1. Pd₅Al₃ in Pbam, no. 55, point defect Pt_Pd (next to 5 Al and 7 Pd), 1 in 20: DFT-PBEsol DOS near EF (about ±0.4 eV) 0.326 states/eV per atom
2. Hf₆PdAs₂ in P31m, no. 157: DFT-PBEsol DOS near EF (about ±0.4 eV) 0.615 states/eV per atom
3. BaPb₃ in R-3m, no. 166: DFT (LDA) DOS near EF (about ±0.4 eV) 0.501 states/eV per atom
4. Zr4S2Se5Te in P3m1, As substituting for S (site 1 of 2), 1 in 6: DFT (r2SCAN) DOS near EF (about ±0.4 eV) 0.192 states/eV per atom
5. 6H-perovskite Ba₃LaRu₂O₉, point defect Oᵢ⁰, 30-atom cell: DFT-PBEsol DOS near EF (about ±0.4 eV) 0.365 states/eV per atom, spin polarization P close to the Fermi level -47.75 %, total spin moment ms of the cell 5.998 μ_B, highest spin magnetic moment among all atomic sites 0.888 μ_B
6. HfZr₂TaSe₈ in P2/m, no. 10, point defect S_Se (site 3 of 4), 1 in 16: r²SCAN+rVV10 DOS near EF (about ±0.4 eV) 0.291 states/eV per atom
7. Ca12GaAu15 in R-3: DFT (r2SCAN) DOS near EF (about ±0.4 eV) 0.431 states/eV per atom
8. Pt₃TeS₃Se₂ in P3m1, no. 156, point defect Sb_S (site 1 of 3), 1 in 12: HSE06+D3(BJ) DOS near EF (about ±0.4 eV) 0.135 states/eV per atom